Ba-Pt compound Ba2Pt (P-3m1) by r2SCAN+rVV10 -> ε″ (interband, 3 eV) 3.1, ε″ (interband, 5 eV) 3.9
BaAu2GaSn (P4/nmm) by r²SCAN -> ε″ (interband, 0.5 eV) 51, ε″ (interband, 0.75 eV) 39, ε″ (interband, 1 eV) 35, ε″ (interband, 1.25 eV) 36, ε″ (interband, 1.5 eV) 22, ε″ (interband, 2 eV) 18
Ca2NiCuSn4 (Amm2) by r²SCAN -> ε″ (interband, 3 eV) 16, ε″ (interband, 5 eV) 6.6
Sc-Pd-Ag compound Sc3Pd2Ag (P4/mmm) by r²SCAN -> ε″ (interband, 0.5 eV) 35, ε″ (interband, 0.75 eV) 21, ε″ (interband, 1 eV) 18, ε″ (interband, 1.25 eV) 9.0, ε″ (interband, 1.5 eV) 6.0, ε″ (interband, 2 eV) 5.3